crystal, case, method, remark, result
amorphous InGaZnO4 of low density (5.53 g/cm³), "Zn atom (bonded to 5 O; 3.31 Å from the defect) at an O vacancy holding one H (charge +1; as H on metal; the missing O was bonded to 3 In and 1 Zn; nearest metals In at 1.8 Å, In at 2.5 Å, In at 2.8 Å, In at 2.9 Å and Zn at 3.0 Å)", HSE06 on r2SCAN geometries, such values missed their lab check; a learned potential made the glass, nuclear quadrupole coupling constant C_Q of ⁶⁷Zn 20.8 MHz
amorphous In-Zn-O with In:Zn = 1:3, "Zn atom (neighbours O at 1.93, 2.00, 2.03 and 2.08 Å; nearest metal Zn at 2.78 Å; 2.78 Å from the defect) at interstitial H (charge +1; as a hydroxyl; nearest metals Zn at 2.3 Å, In at 2.5 Å, Zn at 2.7 Å, Zn at 2.7 Å and Zn at 2.8 Å)", HSE06 on r2SCAN geometries, such values missed their lab check; a learned potential made the glass; includes a lasting rearrangement of the glass, nuclear quadrupole coupling constant C_Q of ⁶⁷Zn -23.4 MHz; η (EFG) 0.28
amorphous Ga-Zn-O with Ga:Zn = 1:5, "Zn atom (bonded to 4 O; 3.95 Å from the defect) at interstitial H (charge -1; as a hydroxyl; nearest metals Zn at 2.2 Å, Ga at 2.3 Å, Zn at 2.5 Å, Zn at 2.6 Å and Zn at 2.7 Å)", HSE06 on r2SCAN geometries, "such values missed their lab check; a learned potential made the glass; metals trap two of the electrons, and in HSE06 such forms are almost never as stable as charge +1; includes a lasting rearrangement of the glass", nuclear quadrupole coupling constant C_Q of ⁶⁷Zn -17.5 MHz
non-crystalline In–Ga–Zn oxide with [In]:[Ga]:[Zn] = 5:1:3, "Zn atom (bonded to 4 O at 1.86 to 2.07 Å), pristine structure from quench run 3", LAK on r2SCAN geometries, such values missed their lab check; a learned potential made the glass, nuclear quadrupole coupling constant C_Q of ⁶⁷Zn -25.8 MHz